Calculated properties

1. In2GaP2Sb (I-4m2, no. 119): PBEsol+D3(BJ) (remark: doubtful: it includes the strain energy of another functional's geometry) formation energy -0.07 eV/atom
2. Ti4In(010) slab (Immm, no. 71), film 3.9 angstroms in thickness: HSE density of states within about 0.2 eV of the Fermi level 0.469 states/eV per atom
3. IrBiO4 (P21/c, no. 14): GGA-PBEsol density of states within about 0.4 eV of the Fermi level 0.549 states/eV per atom
4. Ba2In6Sn(10-10) slab (P-3m1, no. 164), film 11.7 angstroms in thickness: GGA-PBEsol (remark: doubtful) density of states within about 0.2 eV of the Fermi level 0.541 states/eV per atom
5. NaAlP2Se6, sheet: GGA-PBEsol electron affinity 3.88 eV
6. HfTi7Zn4N4 (P-3m1, no. 164), intermediate pair: GGA-PBEsol density of states within about 0.4 eV of the Fermi level 0.526 states/eV per atom, interaction energy of the pair (negative for attraction) -0.022 eV
7. Ga4GeSb2Te(100) slab (I-42m, no. 121), film 9.0 angstroms in thickness: HSE calculated band gap 0.49 eV
8. Sn2Sb2Se5 (P-3m1, no. 164), neutral antimony vacancy defect, 36-atom supercell, referenced to the pure elements: r2SCAN-L (remark: doubtful: it includes the strain energy of another functional's geometry) formation energy 0.72 eV